DFT results

Calculations on interstitial hydrogen just below the silicon-terminated (112) surface of tetragonal MoSi2 (the most weakly bound atom of an adsorbed layer of 9.7 H atoms/nm² (8 per cell), with the others left on the surface, most stable site up to 2.15 Å deep) with RPBE on rescaled rev-vdW-DF2 geometries (remark: the same calculation in rev-vdW-DF2 missed its lab check on pure metals) yield an energy referenced to hydrogen adsorbed on the surface of 1.08 eV.

Calculations on one Zr atom on free-standing monolayer 1H-WS2 with one S vacancy in the upper face with rev-vdW-DF2 on r²SCAN+rVV10 geometries (remark: the same calculation in r2SCAN+rVV10 missed its lab check) yield a binding strength at the deepest site, measured from the isolated atom (positive if bound) of 6.51 eV, a saddle-point energy for passing through, measured from the free-atom limit of 0.54 eV, an energy at the global minimum site vs. adatom on the pristine sheet of -4.01 eV and a transition-state energy for passing through the sheet, relative to an adatom on the pristine sheet of 3.04 eV.

With r2SCAN, we obtain for the asymmetric 41.0° grain boundary (1 -11 7)/(3 -3 1) (Σ57) in CsCl-type NiAl an interface excess volume per area of 0.36 Å, a minimum Al-Al internuclear distance of 2.57 Å, a minimum Al–Ni separation of 2.29 Å and a minimum Ni-Ni internuclear distance of 2.34 Å.

With r²SCAN ΔSCF on r²SCAN+rVV10 geometries, we obtain for a Si atom (in H4Si2; bonded to 2 H and Si, and to 3 Co of the surface; one of 2 alike) of reacted Si2H6 (split into H4Si2 (on Co) and 2 × H (on Co)) on adsorbate-free Co(0001) (coverage 1.19 per nm²) (remark: not checked against measurements; other products may be lower) a chemical shift of the silicon 2p3/2 binding energy relative to Si with 3 H and one Si as neighbours in Si2H6 vapour after adding the work function of the surface without adsorbate of -2.19 eV, a Si 2p3/2 XPS shift, initial-state part (ref. Si bonded to 3 H and 1 Si in Si2H6 gas, Φ of adsorbate-free surface added) of 1.15 eV and a final-state contribution ΔE_final to the Si 2p3/2 BE shift from Si bonded to 3 H and Si in gaseous Si2H6 (vacuum-referenced by adding the adsorbate-free surface's work function) of -3.34 eV.

With harmonic transition-state theory on RPBE//rev-vdW-DF2, we obtain for the reaction B2* → 2 B* on Ni-terminated δ-Ni2Si(100) (axes b < a < c) (remark: the saddle has no imaginary mode on a rigid slab; the surface itself rearranges) a log10 k_f(200 °C) in s⁻¹ of 11.1, a log10 k_f(300 °C) in s⁻¹ of 11.4 and a log10 k_f(400 °C) in s⁻¹ of 11.7.

Calculations on the gas-phase reaction Zn(SiCl3)Cl → ZnCl + SiCl3 with a collision-limit estimate on CCSD(T)//PBE0-D3(BJ) (remark: not checked against measurements) yield a log₁₀ of the upper-bound high-pressure-limit rate coefficient in s⁻¹ at 200 °C of -15.3, a log₁₀ of the upper-bound high-pressure-limit rate coefficient in s⁻¹ at 300 °C of -9.4 and a log₁₀ of the upper-bound high-pressure-limit rate coefficient in s⁻¹ at 400 °C of -5.2.

With rev-vdW-DF2, we obtain for the reaction RhCp(CO)* → Rh(Cp)* + CO* on Al/Rh-terminated RhAl(110) (remark: this method puts whole depositions too far uphill) a ΔE of reaction with adsorbates at infinite separation of -0.04 eV.

Calculations on a substitutional N impurity at the As site (N_As) in zinc-blende AsGa (neutral, 1e20 defects/cm³) with HSE06 (partly with r²SCAN force constants) + T-matrix and Boltzmann transport (remark: the same calculation in r2SCAN missed its lab check) yield a lattice thermal conductivity reduction at 300 K of 27 % and an increase in thermal resistivity at 300 K of 7.8 m K/kW.

With binary-encounter-Bethe (BEB) theory on Hartree-Fock orbitals with an ωB97M-V threshold, we obtain for gaseous H2CS (name: thioformaldehyde) (remark: not checked against measurements) a total ionization cross section at an incident electron energy of 70 eV of 6.37 Å², a total ionization cross section at an incident electron energy of 100 eV of 6.00 Å², a total ionization cross section at an incident electron energy of 200 eV of 4.55 Å², a total ionization cross section at an incident electron energy of 500 eV of 2.57 Å² and a total ionization cross section at an incident electron energy of 1000 eV of 1.54 Å².

Calculations on one Rh atom on free-standing monolayer graphene with a V2 defect singly H-terminated at all 4 rim sites with HSE06+rVV10 on r²SCAN+rVV10 geometries (remark: the same calculation in r2SCAN+rVV10 missed its lab check) yield a binding strength at the deepest site, measured from the isolated atom (positive if bound) of 2.41 eV, a saddle-point energy for passing through, measured from the free-atom limit of -1.53 eV, an energy at the global minimum site vs. adatom on the pristine sheet of -1.13 eV and a transition-state energy for passing through the sheet, relative to an adatom on the pristine sheet of -0.25 eV.

Calculations on Pca2₁ HfO2 with 3.12% Sr on cation sites, compensated by vacancies on 1.56% of O sites ((111) film at -3% biaxial strain, one quasi-random Hf31SrO63 cell) with r²SCAN+rVV10 yield an average Z*_Born(Sr) of 2.68 e, an average Z*_Born(Hf) of 5.17 e and an average Z*_Born(O) of -2.59 e.

Calculations on the reaction N-H* + Hf(OtBu)4 → N-Hf(OtBu)3* + tBuOH (Hf(OtBu)4 = tetrakis(tert-butoxo)hafnium) on β-Si3N4(0001) surface terminated with 6.0 OH nm⁻² and 6.0 NH nm⁻² (1.50 nm² cell, gas at 10 Pa) with transition-state theory on r²SCAN+rVV10 (remark: this method missed its lab check on sticking probabilities; a higher saddle may lie on the way; the slab has a lower form; with estimated vibrations) yield a lg(A/s⁻¹) for the forward reaction of the adsorbed reactant, T = 250 °C of 10.7 and a log10 of the first-order rate constant for reaction of the adsorbed species, in s⁻¹, at 250 °C of -4.6.

Calculations on the clean InP(110) surface after uptake of 12.2 H atoms/nm² (1.47 nm² cell) with HSE06//r²SCAN+rVV10 (remark: a rebuilt layer, which a real surface needn't reach; r2SCAN+rVV10 missed its lab check on level shifts) yield an E_HOMO of the slab's top half (vs. vacuum level) of -5.42 eV and an E_CBM − E_vac for the slab's top half of -2.76 eV.

With HISS + transition-state theory with a kT/h prefactor, we obtain for non-defect O atom near the interface of a-InGaZnO4 with an a-HfO2 overlayer (4.1 Å into the amorphous InGaZnO4 from interface 2, total charge +1, reaction: O-H → H on another O, sought towards the channel's middle) (remark: one path at one site in one model; not checked against measurements) a log10 k_f (k_f in s⁻¹, ZPE-corrected) at 125 °C of 4.9 and a log10 k_f (k_f in s⁻¹, ZPE-corrected) at 400 °C of 8.4.

With HSE06, we obtain for a substitutional N impurity at the Se site (N_Se) in monoclinic As2Se3 (on the 4e site with 2 As neighbours at a mean 2.41 Å) a nearest-neighbour N–As distance, charge state +1 of 1.89 Å, a displacement of N from the lattice site in charge state +1 of 1.15 Å, a nearest-neighbour N–As distance, charge state -1 of 1.75 Å and a displacement of N from the lattice site in charge state -1 of 0.55 Å.

Calculations on the reaction Ru(acac)3* → Ru(acac)2* + acac* on Ru/Si-terminated CsCl-type RuSi(110) (acac: acetylacetonate) with rev-vdW-DF2 (remark: this method puts whole depositions too far uphill) yield a ΔE of reaction with adsorbates at infinite separation of -1.48 eV.

Calculations on Si-H bond oxidation by H2O2 in aqueous solution (Si cluster model Si(SiH3)3-H) (3 further explicit waters, etchant at 1 mol/L, multistep oxidation) with ωB97M-V/C-PCM//B3LYP-D4 (remark: this method missed its lab check; the change with temperature is unreliable) yield a log10 of the per-bond transition state theory rate in s⁻¹ at 80 °C in 1 M etchant of -11.5.

Calculations on a substitutional Ni impurity at the Zr site (Ni_Zr) in tetragonal O2Zr with HSE06 (remark: a further charge may be stable; this method missed its lab check) yield a most positive thermodynamically stable charge state of 6 e and a lower limit of the stable charge states of -4 e.

With HSE06 on r²SCAN geometries, we obtain for an O atom (bonded to 1 In and 3 Zn; 3.44 Å from the defect) at an O vacancy holding two H (charge +2; as one H on metal and a hydroxyl; the missing O was bonded to 2 In and 2 Zn; nearest metals Zn at 1.9 Å, In at 2.0 Å, In at 2.3 Å, Zn at 3.0 Å and Zn at 3.5 Å) in amorphous In-Zn oxide (In:Zn = 1:2) (remark: such values missed their lab check; a learned potential made the glass; the sign means little, as η is near 1) an electric quadrupole coupling constant C_Q of the O-17 nucleus of 2.74 MHz.

Calculations on the decomposition of surface-bound CHCHC to surface-bound CHC and CH on silicon-terminated Mo3Si(110) with harmonic transition-state theory on optB88-vdW//rev-vdW-DF2 (remark: the same calculation in rev-vdW-DF2 missed its lab check on barriers) yield a log10 k_f(200 °C) in s⁻¹ of -3.8, a log10 k_f(300 °C) in s⁻¹ of -0.7, a log10 k_f(400 °C) in s⁻¹ of 1.4 and a log10 of the site-normalized backward rate constant in s⁻¹ at unit coverages, 300 °C of 6.6.

With ωB97M(2)//PBE0-D3(BJ), we obtain for the gas-phase reaction Sn(OiPr)2 → SnH(OiPr) + Me2CO (remark: not checked against measurements; the saddle lies below the separated products) a H_TS − H_reactants at 298 K, single step of 114.7 kJ/mol.

Calculations on the band of the symmetric C-H stretch of CH3 bonded to C (one mode per cell) at the reacting site after the step EtSH → SEt* + H* (EtSH dissociates at a bond to H) on adsorbate-free Cu(111) (0.9 nm² cell) with r²SCAN+rVV10 (remark: such values missed their lab check in r2SCAN+rVV10; the product may have lower forms) yield a wave number (harmonic) of 2986 1/cm, a Morse-corrected vibrational frequency of 2857 1/cm and a harmonic wavenumber ν̃ of the deuterated analogue (D instead of H) of 2149 1/cm.

With r2SCAN, we obtain for wurtzite-type AlN with scandium substituted on 33.3% of the cation sites ((0001) film at +1% biaxial strain, one quasi-random Al32Sc16N48 cell) (remark: not checked against measurements) an a-axis lattice parameter of 3.296 Å and a c-axis lattice parameter of 4.950 Å.

Calculations on the loss of one H atom from adsorbed SiHCl3 to the Ni/Si-terminated NiSi(111) surface, leaving SiCl3* and H* with rev-vdW-DF2 yield a length of the breaking Si-H bond in the transition state of 1.57 Å, an absolute value of the transition-state imaginary frequency, frozen slab of 92 1/cm, a total net Bader charge of the adsorbed species in the TS geometry of -0.09 e and a ZPE correction to E_a,fwd of -0.03 eV.

With DD-r²SCAN, we obtain for a substitutional Co impurity at the Ga site (Co_Ga) in wurtzite GaN (net spin 5 μB at charge +1 and 4 μB at charge 0) (remark: such values missed their lab check) a reorganization energy in charge state +1, from the optimized geometry of charge state 0 of 0.40 eV, a Huang–Rhys S of the final charge state +1 after a vertical transition at the geometry of charge state 0 of 6.6, an effective harmonic phonon energy of the q = +1 potential energy curve in the +1/0 configuration coordinate diagram of 51 meV, a reorganization energy in charge state 0, from the optimized geometry of charge state +1 of 0.42 eV, a Huang–Rhys S of the final charge state 0 after a vertical transition at the geometry of charge state +1 of 6.8 and an effective harmonic phonon energy of the q = 0 potential energy curve in the +1/0 configuration coordinate diagram of 53 meV.

With r²SCAN+rVV10//rev-vdW-DF2, we obtain for the decomposition of surface-bound CNHC to surface-bound CNC and hydrogen adatom on Ni(111) (remark: the same calculation in rev-vdW-DF2 missed its lab check) an activation energy from the adsorbed reactant of 1.34 eV.

With a collision-limit estimate on ωB97M(2)//PBE0-D3(BJ), we obtain for the gas-phase reaction PtCpMe3 → PtMe3 + Cp (remark: not checked against measurements; far from the other functionals) a log₁₀ of the upper-bound high-pressure-limit rate coefficient in s⁻¹ at 200 °C of -17.0, a log₁₀ of the upper-bound high-pressure-limit rate coefficient in s⁻¹ at 300 °C of -10.4 and a log₁₀ of the upper-bound high-pressure-limit rate coefficient in s⁻¹ at 400 °C of -5.8.

Calculations on 3C-SiC:Al (F-43m, 0.926% of C sites, [Al] = 4.5×10²⁰ cm⁻³) (periodic array of neutral dopants, at the undoped r2SCAN lattice, no spin-orbit coupling) with TASK on r²SCAN geometries (remark: not checked against measurements) yield a ΔE on doping of the lowest split CBM level (minority spin) of -0.021 eV, a spectral weight (SW) of the lowest-energy minority-spin level arising from CBM splitting of 32 %, a dopant-induced shift ΔE of the second-lowest sublevel of the minority-spin conduction-band edge of 0.028 eV and a minority-spin spectral weight of the second-lowest level of the split conduction band edge of 66 %.

Calculations on AlI3 (space group P21/c) with optB88-vdW//rev-vdW-DF2 (remark: not checked against measurements) yield a ΔH_f(298 K) from Al(s) and I2(g, 1 bar), harmonic approximation of -1.026 eV per atom.

Calculations on the (314) TB in C11b WSi2 with RPBE (remark: not checked against measurements) yield a work of separation of the interface of 2.64 J/m2.

With r²SCAN with a full core hole, we obtain for an O atom (neighbours Zn at 1.91 Å (which has 4 O), In at 2.10 Å (5 O), Zn at 2.19 Å (5 O), In at 2.34 Å (6 O)) in a-InGaZnO (In:Ga:Zn = 5:1:3) (defect-free, quenched sample 4, 1 eV broadening, energy scale calibrated to ZnO's measured peak) (remark: such values missed their lab check; a learned potential made the glass) an oxygen K-edge photoabsorption onset (defined by σ reaching 0.25 Mb) of 531.38 eV, a center of gravity of the O K-edge absorption from 528 to 548 eV of 538.47 eV, an O K-edge XAS peak position (1st of 4 peaks) of 534.5 eV, a hν at the 2nd of 4 O K-edge absorption maxima of 539.3 eV, an O K-edge absorption peak energy (3rd of 4 peaks) of 541.9 eV and an energy position of peak 4 of 4 in the O K-edge X-ray absorption near-edge structure of 543.8 eV.

With r²SCAN+rVV10, we obtain for WCl6 adsorbed on bare Ir(111) (coverage 0.98 per nm², intact) (remark: at best metastable, as a reacted form is lower in r2SCAN+rVV10) a sum of the net atomic Bader charges over the adsorbate of -0.56 e and a ΔΦ of 0.30 eV.